Computed values

Within LDA, neutral interstitial indium (In<sub>i</sub>) in monoclinic Ga<sub>2</sub>In<sub>2</sub>BAs<sub>5</sub> (space group Cm, monoclinic) (50-atom cell) (remark: doubtful) is found to have a M<sub>tot</sub> per cell of 0.000 μ_B and a largest on-site spin moment of 0.000 μ_B.

orthorhombic scandium indium zinc nitride (Sc<sub>3</sub>InZn<sub>2</sub>N<sub>2</sub>) (space group Amm2, orthorhombic) was studied in PBEsol, where its volume equals 15.3 Å3/atom.

W substituting for Sn (next to 6 Te) in ZrSnS2Te2 (space group P3m1) (1 in 8) was studied in r2SCAN (remark: doubtful: it includes the strain energy of another functional's geometry), where its substitutional energy equals 0.79 eV.

Within r2SCAN, rhombohedral Y-Fe-Al compound Y<sub>2</sub>Fe<sub>3</sub>Al (space group R-3m, rhombohedral) is found to have an a of 5.289 angstrom and a lattice parameter c of 13.12 angstrom.

Within PBEsol+DMFT, the (100) surface of tetragonal Nb-Ni compound NbNi<sub>8</sub> (space group I4/mmm, tetragonal) (7.5 Å film) is found to have a largest persistent d-electron local moment in the paramagnet of 0.653 μ_B, a largest instantaneous d-shell magnetic moment of 1.753 μ_B and a mass enhancement m*/m of 2.130.

The (10-10) surface of trigonal SnPb<sub>2</sub>S<sub>2</sub>Te (space group P-3m1, trigonal) (11.1 Å film) was studied in SCAN+rVV10 (remark: doubtful: it includes the strain energy of another functional's geometry), where its surface energy γ equals 0.37 J m-2.

Nitrogen at the carbon position (N<sub>C</sub>) (site 3 of 8) in trigonal Ta<sub>3</sub>Si<sub>5</sub>C<sub>8</sub> (space group P3m1, trigonal) (12.5% N) was studied in HSE06, where its electronic density of states near the Fermi level (within about 0.4 eV) equals 0.234 states/eV per atom.

Within mBEEF, a neutral iridium-site vacancy (V<sub>Ir</sub>) (5-fold site) in orthorhombic lanthanum iridium zinc germanide (La<sub>2</sub>Ir<sub>3</sub>ZnGe<sub>4</sub>) (space group C222, orthorhombic) (30-atom cell, from the pure elements) (remark: doubtful: it includes the strain energy of another functional's geometry) is found to have a formation energy E<sub>f</sub> of 1.87 eV.

Within PET-OMat-S (machine-learned potential), Ge substituting for In in Ti5In2N3 (space group R-3m) (1 in 8) is found to have a substitutional energy of -0.30 eV.

The (110) surface of ScRhCuAl (space group F-43m) (6.5 Å film) was studied in r2SCAN, where its E<sub>vac</sub> − E<sub>F</sub> equals 4.04 eV.

Within BEEF-vdW, a (110) film of Fe5WSi4 (about 8 Å thick (on the ordered crystal's own axes), with Os for the outermost Fe) is found to have an electronic density of states near the Fermi level (within about 0.2 eV) of 0.596 states/eV per atom.

Se substituting for S (next to 4 Cd) in CdZnS2 (space group Pmm2) (1 in 12) was studied in WC (remark: doubtful: it includes the strain energy of another functional's geometry), where its substitutional energy equals 0.26 eV.